Computed values

Compound	Symmetry	Case	Functional	Result	experiment
BaAu₃Ga₄	P4/mmm	-	WC	electronic DOS in a window of about ±0.2 eV centered on the Fermi energy 0.426 states/eV per atom	-
Ta₆CN₂	P312	(101̄0) in-plane biaxial strain of +0.8%	PBE	electronic DOS in a window of about ±0.2 eV centered on the Fermi energy 0.310 states/eV per atom; energy difference ΔE with respect to the unstrained lattice 2.886 meV/atom; mean in-plane stress (negative in compression) 4.193 GPa	-
PtCoSi₂	Pmn2₁	-	WC	electronic DOS in a window of about ±0.2 eV centered on the Fermi energy 0.225 states/eV per atom	-
rock-salt titanium nitride	-	-	r²SCAN+rVV10	electronic DOS in a window of about ±0.2 eV centered on the Fermi energy 0.405 states/eV per atom; average band velocity magnitude at E_F 7.339 10⁵ m/s	-
ordered Sn₀.₃₇₅Si₀.₆₂₅	P3m1	-	LDA	electronic DOS in a window of about ±0.2 eV centered on the Fermi energy 0.230 states/eV per atom	-
hcp cobalt	P6₃/mmc	-	PBEsol	electronic DOS in a window of about ±0.2 eV centered on the Fermi energy 0.833 states/eV per atom; average band velocity magnitude at E_F 3.802 10⁵ m/s; spin polarisation near the Fermi level -60.61 %; G_Hill 122.9 GPa; E_Hill 315.8 GPa; C11 417.8 GPa	shear modulus = 78 GPa, Young's modulus = 206.8 GPa (hcp), C11 = 307 GPa (hcp)
Sc₂CO	P6̄m2	-	AM05	electronic DOS in a window of about ±0.2 eV centered on the Fermi energy 0.076 states/eV per atom	-
NbNiAl2	I-4m2	-1% uniaxial strain along [100]	PBE	electronic DOS in a window of about ±0.2 eV centered on the Fermi energy 0.865 states/eV per atom; average band velocity magnitude at E_F 2.878 10⁵ m/s; energy difference ΔE with respect to the unstrained lattice 0.240 meV/atom; uniaxial stress (+ tensile, − compressive) -0.473 GPa	-